{"compound": "F-decorated V_O near the interface of SiO2 on Si0.75Ge0.25(001) strained to match Si", "system": "distance from interface 1 into the amorphous SiO2: 0.4 Å", "method": "HSE06", "remark": "one site in one model; its depth differs with its charge; this method missed its lab check", "trap energy E_T − E_V for the +1/0 transition, with respect to the Si0.75Ge0.25 valence band [eV]": 0.61}
{"compound": "gas-phase reaction SiF2(CH3)(N(CH3)2) + HF → SiF3N(CH3)2 + CH4", "method": "transition-state theory with Eckart tunneling on r2SCAN-D4//ωB97X-D3(BJ)", "remark": "the same calculation in ωB97M-V missed its lab check on rates", "log10 k at 100 °C (high-pressure limit, k in cm³ molecule⁻¹ s⁻¹)": -29.5, "log10 k at 200 °C (high-pressure limit, k in cm³ molecule⁻¹ s⁻¹)": -26.3, "log10 k at 300 °C (high-pressure limit, k in cm³ molecule⁻¹ s⁻¹)": -24.1, "log10 k at 400 °C (high-pressure limit, k in cm³ molecule⁻¹ s⁻¹)": -22.6}
{"compound": "aminated monoclinic HfO2(001), with 3.8 bridging NH2 and 3.8 bridging OH per nm², then modified (NH2 replaced by Cl: 0.9 per nm²)", "system": "recoil ejection of HfCl from the surface, outward momentum normal to the surface imparted to the entire HfCl moiety, attached via 5 Hf–O bonds with its Hf lying 2.54 Å beneath the topmost atom, 1.06 nm² simulation cell, 0 K", "method": "r2SCAN molecular dynamics", "remark": "not checked against measurements", "outward translational energy of desorbed HfClO2 (estimated, 28.57 eV recoil) [eV]": 12.31}
{"compound": "inward migration of atomic hydrogen at the (111) surface of molybdenum", "system": "1.9 H atoms per nm², from the lowest-energy site up to 2.15 Å below the surface to the lowest-energy site 2.15–4.3 Å below it, without tunneling", "method": "r2SCAN+rVV10 + harmonic transition-state theory on rescaled rev-vdW-DF2 geometries and vibrations", "remark": "the same calculation in rev-vdW-DF2 missed its lab check", "lg(k/s⁻¹) at 200 °C": 10.7, "lg(k/s⁻¹) at 300 °C": 11.1, "lg(k/s⁻¹) at 400 °C": 11.5}